DFT results

When a neutral K interstitial in KCuSe [P63/mmc] (24-atom cell, from the pure elements) is calculated with DFT-r2SCAN, the formation energy is 2.91 eV.

When a neutral Co-on-Ni antisite in Co2Pt3Ni [P-3] (36-atom cell, from the pure elements) is calculated with SevenNet-l3i5 (machine-learned potential), the formation energy is -0.08 eV.

When a neutral Ru-on-V antisite in Sc4VRu5 [P4/mmm] (40-atom cell, from the pure elements) is calculated with DFT-PBEsol, the formation energy is 1.67 eV.

When H_i^{×} in Sr3Ag2In9 [C2/m, monoclinic] (28-atom cell, from the pure elements) is calculated with DFT-PBEsol, the formation energy is 0.29 eV.

When Sb_i^{×} in Ti2SbTe2 [R-3m, rhombohedral] (35-atom cell, from the pure elements) is calculated with r2SCAN+D3(BJ), the formation energy is 2.22 eV.

We ran SevenNet-l3i5 (machine-learned potential) on V_Ge^{×} (site 1 of 7) in ordered Sn0.125Ge0.875Se0.375Te0.625 [Pm, monoclinic] (32-atom cell, from the pure elements) and found that its formation energy is 0.00 eV.

When Cu_i^{×} in InGa5As5Sb [Pm, monoclinic] (24-atom cell, from the pure elements) is calculated with DFT-HSE06 (remark: doubtful: it includes the strain energy of another functional's geometry), the formation energy is 1.94 eV.

We ran AM05 on La_Pt^{×} (next to 1 Ir and 6 La) in La6IrCoPt2 [R3, rhombohedral] (30-atom cell, from the pure elements) (remark: doubtful: it includes the strain energy of another functional's geometry) and found that its formation energy is 3.07 eV.

When a neutral Ga vacancy (site 2 of 3) in InGa3Al2As6 [Pm] (48-atom cell, from the pure elements) is calculated with DFT-r2SCAN (remark: doubtful), the formation energy is 3.87 eV.

We ran DFT-PBEsol on V_Ir^{×} (site 2 of 2) in Ir [C2/m, monoclinic] (27-atom cell, from the pure elements) and found that its formation energy is 1.83 eV.

When Ga_i^{×} in In2Ga5As6Sb [Cm, monoclinic] (42-atom cell, from the pure elements) is calculated with DFT-r2SCAN (remark: doubtful: it includes the strain energy of another functional's geometry), the formation energy is 2.54 eV.

When Nb_Ta^{×} (site 1 of 2) in Ta2NbVO10 [Amm2, orthorhombic] (28-atom cell, from the pure elements) is calculated with DFT-HSE06 (remark: doubtful), the formation energy is 0.58 eV.

When V_Ti^{×} (next to 12 Co, 3 Nb and 1 Ti) in Ti3NbCo8 [Cm, monoclinic] (36-atom cell, from the pure elements) is calculated with DFT-PBEsol, the formation energy is 2.87 eV.

When V_La^{×} (6-fold site) in La5GaAl2 [I4/mcm, tetragonal] (32-atom cell, from the pure elements) is calculated with PET-OMat-S (machine-learned potential), the formation energy is 1.12 eV.

We ran optPBE-vdW on Ga_Ti^{×} in TiPt2Ga [Pmmn, orthorhombic] (32-atom cell, from the pure elements) (remark: doubtful: it includes the strain energy of another functional's geometry) and found that its formation energy is 1.65 eV.

When V_Sn^{×} in SnSi11 [C222, orthorhombic] (48-atom cell, Si-rich) is calculated with DFT (LDA) (remark: doubtful: it includes the strain energy of another functional's geometry), the formation energy is 3.93 eV.

We ran optB88-vdW on V_Ni^{×} (site 1 of 2) in TaNi6Ga [P-6m2, hexagonal] (24-atom cell, from the pure elements) (remark: doubtful: it includes the strain energy of another functional's geometry) and found that its formation energy is 1.40 eV.

When V_Ru^{×} in RuFeTe4 [P2/m, monoclinic] (24-atom cell, from the pure elements) is calculated with WC (remark: doubtful: it includes the strain energy of another functional's geometry), the formation energy is 1.76 eV.

When a neutral Al-on-Sb antisite (next to 2 Al and 2 In) in In3AlSb4 [C2] (48-atom cell, from the pure elements) is calculated with optB86b-vdW (remark: doubtful: it includes the strain energy of another functional's geometry), the formation energy is 1.56 eV.

When V_Ag^{×} (next to 9 Ag and 3 Cu) in Ag2Cu3Al2 [R3m, rhombohedral] (28-atom cell, from the pure elements) is calculated with vdW-DF3-opt2 (remark: doubtful: it includes the strain energy of another functional's geometry), the formation energy is 0.80 eV.

When a neutral Co-on-Ni antisite in Zr4CoNi [I422] (24-atom cell, from the pure elements) is calculated with N12 (remark: doubtful: it includes the strain energy of another functional's geometry), the formation energy is 0.11 eV.

When Mn_Pt^{×} in MnIrPt2 [P4/mmm, tetragonal] (32-atom cell, from the pure elements) is calculated with DFT (LDA) (remark: doubtful: it includes the strain energy of another functional's geometry), the formation energy is 0.30 eV.

We ran DFT-r2SCAN on a neutral Ni vacancy (16-fold site) in TaNi5 [F-43m] (24-atom cell, Ni-rich) and found that its formation energy is 1.96 eV.

We ran r2SCAN+SOC on a neutral S vacancy (4-fold site) in NaCdSbS3 [C2/c] (24-atom cell, from the pure elements) (remark: doubtful: it includes the strain energy of another functional's geometry) and found that its formation energy is 1.96 eV.

When a neutral F interstitial in AcHgO6I [P312] (27-atom cell, from the pure elements) is calculated with SevenNet-0 (machine-learned potential), the formation energy is -1.23 eV.

When V_P^{×} in ordered AlP0.5As0.25Sb0.25 [Amm2, orthorhombic] (48-atom cell, from the pure elements) is calculated with DFT-HSE06 (remark: doubtful: it includes the strain energy of another functional's geometry), the formation energy is 4.03 eV.

When a neutral Cs-on-Sr antisite in Cs2SrMgBi2 [P-4m2] (24-atom cell, from the pure elements) is calculated with PET-OMat-S (machine-learned potential), the formation energy is 2.39 eV.

When V_Te^{×} (site 1 of 4) in ordered Mg0.375Zn0.625Se0.5Te0.5 [Pm, monoclinic] (32-atom cell, from the pure elements) is calculated with DFT-HSE06, the formation energy is 3.32 eV.

When a neutral In-on-La antisite (14-fold site) in La9In3C2 [P-3m1] (28-atom cell, from the pure elements) is calculated with DFT-PBEsol, the formation energy is 0.97 eV.

We ran DFT-HSE06 on H_i^{×} in ordered Zr1.25Ti0.75N [Pmm2, orthorhombic] (36-atom cell, from the pure elements) (remark: doubtful: it includes the strain energy of another functional's geometry) and found that its formation energy is -0.59 eV.

When H_i^{×} in Ti4Co7Ge6 [Im-3m, cubic] (34-atom cell, from the pure elements) is calculated with DFT-r2SCAN, the formation energy is 0.40 eV.

When V_Ru^{×} (site 1 of 4) in Nb3Ru7Ir2 [P-4m2, tetragonal] (48-atom cell, from the pure elements) is calculated with PET-OMat-S (machine-learned potential), the formation energy is 2.08 eV.